DFT results

[DFT-PBEsol] RbAuF6 (space group R-3m): hole eff. mass (directional harmonic avg.) = 4.227 m_0, polycrystalline shear modulus in the Voigt-Reuss-Hill approximation = 5.74 GPa, polycrystalline Young's modulus (Hill) = 15.10 GPa, c11 = 22.57 GPa, c12 = 10.42 GPa
[DFT-r2SCAN] In2AlP2N (space group Cm) (remark: doubtful): hole eff. mass (directional harmonic avg.) = 0.535 m_0
[r2SCAN+D3(BJ)] SrPtO3 (space group Cmcm, orthorhombic) (remark: doubtful): hole eff. mass (directional harmonic avg.) = 1.888 m_0
[TASK] LaInS2 (space group R-3m, rhombohedral): hole eff. mass (directional harmonic avg.) = 0.382 m_0
[DFT-HSE06] Cs2AgTaSe4 (space group Fddd): hole eff. mass (directional harmonic avg.) = 1.362 m_0, ω_max(Γ) of the simulation cell = 285.6 cm^-1
[PBEsol+D3(BJ)] CsRb2Br3F6 (space group C2/m, monoclinic): hole eff. mass (directional harmonic avg.) = 2.944 m_0
[r2SCAN+D3(BJ)-ATM] ScTaO4 (space group C2/m, monoclinic): hole eff. mass (directional harmonic avg.) = 6.865 m_0
[DFT-r2SCAN] ordered BaAl1.5Ga0.5O4 (space group P1, triclinic): hole eff. mass (directional harmonic avg.) = 1.736 m_0, ω_max(Γ) of the simulation cell = 926.3 cm^-1, energy relative to the composition-weighted average of BaAl2O4 and BaGa2O4 in their Ama2 forms = 2.710 meV/atom
[BEEF-vdW] Ca2LaNbO6 (space group I4/m, tetragonal) (remark: doubtful): hole eff. mass (directional harmonic avg.) = 1.696 m_0
[DFT-r2SCAN] Cs3Au2Br (space group P4/mmm, tetragonal): hole eff. mass (directional harmonic avg.) = 0.420 m_0
[DFT-PBEsol] RbMgZnBO3Br2 (space group R3) (remark: doubtful): hole eff. mass (directional harmonic avg.) = 2.091 m_0
[r2SCAN+D3(BJ)-ATM] Rb2AuCuSe2 (space group C2/m, monoclinic): hole eff. mass (directional harmonic avg.) = 0.439 m_0
[TASK] K2NaBr3 (space group Immm): hole eff. mass (directional harmonic avg.) = 2.084 m_0
[DFT-PBEsol] AgZnAlSe3 (space group Cm, monoclinic): hole eff. mass (directional harmonic avg.) = 0.847 m_0, polycrystalline shear modulus in the Voigt-Reuss-Hill approximation = 21.39 GPa, polycrystalline Young's modulus (Hill) = 57.56 GPa, ν_VRH = 0.345, v_L (polycrystal) = 4.197 km/s
[DFT-r2SCAN] Rb2TlInO4 (space group P2/m, monoclinic) (remark: doubtful): hole eff. mass (directional harmonic avg.) = 1.255 m_0
[DFT-PBEsol] Sr2CAs2ClBr (space group Cm, monoclinic): hole eff. mass (directional harmonic avg.) = 0.587 m_0
[r2SCAN+D3(BJ)-ATM+SOC] LuAlBr4Cl2 (space group C2, monoclinic) (remark: doubtful): hole eff. mass (directional harmonic avg.) = 1.925 m_0
[DFT-r2SCAN] Cd2Zn4Se4STe (space group P1, triclinic): hole eff. mass (directional harmonic avg.) = 0.317 m_0
[DFT-PBEsol] Al6PAs4Sb (space group P3m1): hole eff. mass (directional harmonic avg.) = 0.283 m_0, polycrystalline shear modulus in the Voigt-Reuss-Hill approximation = 36.67 GPa, polycrystalline Young's modulus (Hill) = 93.65 GPa, c11 = 123.9 GPa, c12 = 48.00 GPa
[DFT-r2SCAN] BiSeO (space group I4/mmm, tetragonal) (remark: doubtful): hole eff. mass (directional harmonic avg.) = 0.628 m_0
[TASK] Na2PbSe2 (space group P-3m1, trigonal): hole eff. mass (directional harmonic avg.) = 1.089 m_0
[rVV10] TlCdFI2 (space group P21/m, monoclinic) (remark: doubtful): hole eff. mass (directional harmonic avg.) = 0.623 m_0
[DFT-PBEsol] SbGaF6 (space group R-3) (remark: doubtful): hole eff. mass (directional harmonic avg.) = 1.897 m_0
[HSE03] ordered RbVBr2.5Cl0.5 (space group Amm2, orthorhombic) (remark: not the ground state; doubtful): hole eff. mass (directional harmonic avg.) = 3.565 m_0
[DFT-PBEsol] Ba3Pb2SnS6 (space group C2, monoclinic) (remark: doubtful): hole eff. mass (directional harmonic avg.) = 0.822 m_0
[HISS] BaSr5S2Se4 (space group C2/m, monoclinic): hole eff. mass (directional harmonic avg.) = 0.537 m_0, polycrystalline shear modulus in the Voigt-Reuss-Hill approximation = 30.27 GPa, polycrystalline Young's modulus (Hill) = 74.71 GPa, ω_max(Γ) of the simulation cell = 205.6 cm^-1, energy relative to the composition-weighted average of Ba3SSe2 and Sr3SSe2 in their Immm forms = 9.413 meV/atom, ν_VRH = 0.234
[DFT-r2SCAN] Ba4SrAu2S7O (space group Cm, monoclinic): hole eff. mass (directional harmonic avg.) = 0.831 m_0, energy relative to the composition-weighted average of Ba4SrAu2O8 and Ba4SrAu2S8 in their I4/mmm forms = 32.10 meV/atom
[DFT-PBEsol] KLiZnTe2 (space group I-4m2) (remark: doubtful): hole eff. mass (directional harmonic avg.) = 0.633 m_0
[GLLB-SC] defect chalcopyrite CdAl2Te4: hole eff. mass (directional harmonic avg.) = 0.338 m_0
[rev-vdW-DF2] NaIrS2 (space group P-3m1, trigonal): hole eff. mass (directional harmonic avg.) = 0.917 m_0
[DFT (LDA)] In3Ga2Al2P7 (space group I-4m2, tetragonal): hole eff. mass (directional harmonic avg.) = 0.227 m_0
[AM05] CaCd3O4 (space group Pmmm) (remark: doubtful: the gap is so narrow that the bands may be inverted): hole eff. mass (directional harmonic avg.) = 0.764 m_0